Computed values

| formula | symmetry | system | method | electron affinity [eV] |
|---|---|---|---|---|
| GeSiN2O | P21 | (100) surface, 9.6 Å film | r²SCAN+rVV10 | 3.62 |